PET-MAD-S 1.6 (machine-learned potential) predicts that MoRhCu2 (space group P4/mmm) has a lowest Γ-point phonon frequency excluding acoustic modes (imaginary reported as negative) of 108.0 cm⁻¹. DFT (r2SCAN) predicts that InAl5As3Bi3 (space group P3m1) (on the lattice of InAl5As3Sb3) has a lowest Γ-point phonon frequency excluding acoustic modes (imaginary reported as negative) of 26.18 cm⁻¹. PET-OMAD-S (machine-learned potential) predicts that La2Ge2Se (space group R-3m) (at 8 GPa) has a lowest Γ-point phonon frequency excluding acoustic modes (imaginary reported as negative) of 103.5 cm⁻¹. DFT (r2SCAN) gives monoclinic Ca2N2S (space group C2/c) ([010] axis strained uniaxially by +0.8%) a lowest Γ-point phonon frequency excluding acoustic modes (imaginary reported as negative) of 92.78 cm⁻¹. EAM (force field) predicts that hexagonal Ti3Co2Ag3 (space group P-62m) has a lowest Γ-point phonon frequency excluding acoustic modes (imaginary reported as negative) of 58.00 cm⁻¹. WC gives hexagonal AuIn (space group P63/mmc) a lowest Γ-point phonon frequency excluding acoustic modes (imaginary reported as negative) of 68.68 cm⁻¹. HISS predicts that cubic TiRuCoGa (space group F-43m) has a lowest Γ-point phonon frequency excluding acoustic modes (imaginary reported as negative) of 239.0 cm⁻¹. N12 gives trigonal Zn2OSe (space group P3m1) (at 1 GPa) a lowest Γ-point phonon frequency excluding acoustic modes (imaginary reported as negative) of 65.90 cm⁻¹. rVV10 predicts that trigonal nickel disulfide (space group P-3m1) (at the lattice parameters of NiSe2) has a lowest Γ-point phonon frequency excluding acoustic modes (imaginary reported as negative) of 179.1 cm⁻¹. DFT (PBEsol) gives orthorhombic TaVPt6 (space group Cmmm) (+2.4% (001) biaxial strain, out-of-plane dimension fixed) a lowest Γ-point phonon frequency excluding acoustic modes (imaginary reported as negative) of 48.05 cm⁻¹. DFT (r2SCAN) predicts that monoclinic Cu2SiS3 (space group Cc) (+2.4% uniaxial strain along [001]) has a lowest Γ-point phonon frequency excluding acoustic modes (imaginary reported as negative) of 72.27 cm⁻¹, an average high-frequency dielectric constant of 8.080 and a mean long-wavelength refractive index of 2.843. hybrid DFT (HSE06) gives tetragonal Li2AgZn (space group P4/mmm) (at 6 GPa) a lowest Γ-point phonon frequency excluding acoustic modes (imaginary reported as negative) of 114.3 cm⁻¹. DFT (PBEsol) gives tetragonal Ag2IrNiCu2Al2 (space group P-4m2) a lowest Γ-point phonon frequency excluding acoustic modes (imaginary reported as negative) of 86.48 cm⁻¹, a ρ_ph(300 K) in the ab plane of 10.90 μΩ-cm, a 300 K lattice-scattering resistivity along c of 6.362 μΩ-cm, a dimensionless electron–phonon coupling λ_el-ph of 0.227 and an electronic mean free path at room temperature of 13.97 nm. DFT (PBEsol) predicts that tetragonal ordered Mg0.25Cd0.5Hg0.25Te (space group P-42m) (at 3 GPa) has a lowest Γ-point phonon frequency excluding acoustic modes (imaginary reported as negative) of 12.14 cm⁻¹. HSE06+D3 predicts that tetragonal beryllium selenide (space group P4/nmm) (under uniaxial strain of +1% in the [100] direction, other dimensions fixed) has a lowest Γ-point phonon frequency excluding acoustic modes (imaginary reported as negative) of 135.6 cm⁻¹. DFT (PBEsol) gives ZnO (space group P63mc) (+1% biaxial strain in the (11-20) plane) a lowest Γ-point phonon frequency excluding acoustic modes (imaginary reported as negative) of 29.80 cm⁻¹. PET-MAD-S 1.6 (machine-learned potential) gives InB4N3P2 (space group Imm2) a lowest Γ-point phonon frequency excluding acoustic modes (imaginary reported as negative) of -184.1 cm⁻¹. hybrid DFT (HSE06) predicts that monoclinic SrPbMgO2ICl (space group Cm) has a lowest Γ-point phonon frequency excluding acoustic modes (imaginary reported as negative) of 50.94 cm⁻¹. DFT (r2SCAN) predicts that triclinic ordered Al0.5In0.5GaS2Se (space group P1) ([010] axis strained uniaxially by +0.8%) has a lowest Γ-point phonon frequency excluding acoustic modes (imaginary reported as negative) of 45.91 cm⁻¹. hybrid DFT (HSE06) predicts that AgNaSn2Cl6 (space group R3) has a lowest Γ-point phonon frequency excluding acoustic modes (imaginary reported as negative) of 37.25 cm⁻¹. MACE-MPA-0 (machine-learned potential) predicts that SrPdAuSi2 (space group I-4m2) (+2.4% uniaxial strain along [110], other dimensions held) has a lowest Γ-point phonon frequency excluding acoustic modes (imaginary reported as negative) of 48.30 cm⁻¹. r²SCAN+rVV10 gives trigonal Zr2SnPtS8 (space group P3m1) a lowest Γ-point phonon frequency excluding acoustic modes (imaginary reported as negative) of 19.87 cm⁻¹. hybrid DFT (HSE06) predicts that TlPN2 (space group Fd-3m) (remark: doubtful) has a lowest Γ-point phonon frequency excluding acoustic modes (imaginary reported as negative) of -161.4 cm⁻¹. Stillinger-Weber (force field) gives rhombohedral ordered Hg0.25Zn0.75S0.5Te0.5 (space group R3m) a lowest Γ-point phonon frequency excluding acoustic modes (imaginary reported as negative) of 36.43 cm⁻¹.